First-principles data

* PtIrSi [F-43m], Si-site Ge, 1 in 8: r2SCAN meta-GGA unit cell dimension a 5.654 angstrom, average bond length at the dopant site (8 nearest neighbors) 2.483 angstrom, change in average atomic volume 0.896 %
* Mg6CoSn2 [P-62m], neutral Sn-on-Mg antisite (8-fold site), 27-atom cell: GGA-PBEsol largest displacement magnitude among host-lattice atoms 0.062 angstrom
* Sr2AuAg3Al4 [C222], In substituting for Al (site 2 of 3), 1 in 12: r2SCAN meta-GGA unit cell dimension a 6.323 angstrom, lattice constant b 6.343 angstrom, cell length c 11.02 angstrom, average bond length at the dopant site (4 nearest neighbors) 2.796 angstrom, change in average atomic volume 1.241 %
* (110) ZnNi2Mn surface [Fm-3m], 4.0 Å film: HSE06 hybrid DFT net magnetic moment μ 1.4 μB/atom
* Y5Ru2Ga [Fmmm], Zn substituting for Ga, 1 in 4: r2SCAN meta-GGA density of states within about 0.4 eV of the Fermi energy 0.704 states/eV per atom
* AlSeI [C2/m], I-site Te, 1 in 12: DFT-LDA total spin magnetic moment of the cell 1 μB, largest local spin magnetic moment μ_spin 0.759 μB
* Ga5Co2Sr [Immm], neutral vacant Ga site (8-fold site), 32-atom cell: GGA-PBEsol density of states within about 0.4 eV of the Fermi energy 0.648 states/eV per atom
* (100) AuCsSe3 surface [C2/c], 9.1 Å film: r2SCAN+rVV10 ionization potential (IP) 4.9 eV
* CaPtAl [Pbcm], (010) surface, 15.1 Å film: HSE06 hybrid DFT density of states within about 0.2 eV of the Fermi energy 0.252 states/eV per atom
* NiYGe [Pnma]: r2SCAN+rVV10 density of states within about 0.4 eV of the Fermi energy 0.533 states/eV per atom
* Mg8La, (110) film, about 14 Å thick ({100} on the underlying cubic axes), with In for the outermost Mg: BEEF-vdW work function Φ 4.2 eV
* Ni12PtSb3 [P4/mmm]: MACE-MPA-0 (machine-learned potential) polycrystalline shear modulus in the Voigt-Reuss-Hill approximation 70.57 GPa, VRH Young's modulus 186.4 GPa, elastic stiffness constant C11 250.9 GPa, elastic stiffness constant C12 132.8 GPa, elastic stiffness constant C13 138.3 GPa, elastic stiffness constant C33 242.5 GPa
* AlCaSiH [P3m1]: DFT-LDA computed direct band gap 1.218 eV
* Sb6SeTe8 [C2/m], sheet, 2 layers: TASK CBM depth below vacuum 3.8 eV
* (010) Au2Rb4O surface [C2/m], 6.5 Å film: GGA-PBEsol CBM depth below vacuum 1.8 eV
* Cu5CoY6 [Immm]: BEEF-vdW density of states within about 0.4 eV of the Fermi energy 0.741 states/eV per atom
* Ir3Co [P-6m2], Ni substituting for Ir (next to 12 Ir), 1 in 27: r2SCAN meta-GGA unit cell dimension a 2.693 angstrom, cell length c 8.572 angstrom, average bond length at the dopant site (12 nearest neighbors) 2.694 angstrom, change in average atomic volume -0.670 %
* (100) rubidium copper trichloride surface [I4/mmm], 10.2 Å film: r2SCAN meta-GGA (remark: doubtful: the k-mesh, or the interpolation on it, may be too coarse) CBM depth below vacuum 6.3 eV
* Ir2CuAl4 [R-3m]: GGA-PBEsol density of states within about 0.4 eV of the Fermi energy 0.282 states/eV per atom
* Sc3ZrGa12 [P4/mmm], neutral Ga vacancy (site 3 of 5), 32-atom cell: SOGGA density of states within about 0.4 eV of the Fermi energy 0.369 states/eV per atom
* CuIrCa2N [P4/mmm], neutral vacant Cu site, 30-atom cell, from the pure elements: r2SCAN meta-GGA formation enthalpy -0.2 eV
* (111) L12 Tl3Y surface, 5.4 Å film: sX-LDA computed E_gap 0.0 eV; vs measured: bulk Tl3Y (L1_2, Pm-3m): band gap 0 eV (a metal, no gap)
* (101) Sn4Ag surface [P4/nbm], 4.4 Å film: SOGGA computed E_gap 0.0 eV
* spinel nickel germanate: WC largest local spin magnetic moment μ_spin 1.560 μB; vs measured: ordered moment 2.2 μB (spinel, for Ni, neutron diffraction)